First-principles data

PET-MAD-S 1.6 (machine-learned potential) predicts that Y3Lu3Al2N (space group No. 42) has a lowest zone-center optical phonon frequency (negative if imaginary) of 32.84 cm^-1.

BEEF-vdW gives TiNb (space group Pmm2) a N(E) within ~0.2 eV of EF of 1.896 states/eV per atom.

DFT-PBEsol gives VSn3S5Se3 (space group No. 8) a calculated energy band gap of 0.00 eV.

HSE12s gives La2YIn3Se6 (space group C2/m) a calculated smallest direct gap of 1.786 eV and a hole conductivity effective mass (directional harmonic mean) of 0.244 mₑ.